Crystal, Space group, Method, Modulus of rigidity (G) [GPa], Young's modulus [GPa], Poisson's ratio, Theoretical density [g cm⁻³], Bulk modulus [GPa], Universal elastic anisotropy index
TmAgSi, "P-62m, No. 189", r2SCAN, 63.8, 158, 0.24, 8.79, 101, 0.11
Ca2Ga2O5, "Ima2, No. 46", r2SCAN, 68.8, 178, 0.30, 4.58, 145, 0.23